Calculated properties

According to HISS + transition-state theory with a kT/h prefactor, near-interface regular oxygen atom, a-HfO2 on a-InGaZn4O7 (1.0 Å into the amorphous HfO2 from interface 1, total charge +1, reaction: O-H → H on another O, sought towards the channel's middle) (remark: one path at one site in one model; not checked against measurements) has a common logarithm of the forward rate coefficient in s⁻¹, with zero-point correction, at 125 °C of 10.1, a common logarithm of the forward rate coefficient in s⁻¹, with zero-point correction, at 400 °C of 11.5, a common logarithm of the zero-point-corrected back-reaction rate in s⁻¹ at 125 °C of 9.2 and a common logarithm of the zero-point-corrected back-reaction rate in s⁻¹ at 400 °C of 10.9. At the ωB97X-D3(BJ) level, the TS for the gas-phase reaction of HfI4 with HOSiH2OSiH2OH to give Hf(OSiH2OSiH2OH)I3 and HI (singlet path; second reactant: a molecular model of a pair of neighbouring silanols; surface modeled: silica) (remark: another of the model's groups binds in the highest saddle, which may lie too low) shows a magnitude of ν_imag of 626 cm-1, a Hf–O distance for the extra bond between the two reactants of 2.31 angstrom, a Hf–O Mayer BO (additional inter-reactant bond) of 0.37 and a Hirshfeld fragment charge (first reactant) of -0.03 e.